Simulation summary

⅔ H + ⅓ As on Si(111) was studied in PBEsol (remark: counted from the hydrogen-terminated face), where its induced surface stress equals 1.19 N/m.
the C-terminated 3C-SiC(111) surface functionalized with a 1:1:1 CN/F/P monolayer at a strain of −1.5% was studied in VASP (PBE) (remark: counted from the hydrogen-terminated face), where its induced surface stress equals -4.53 N/m.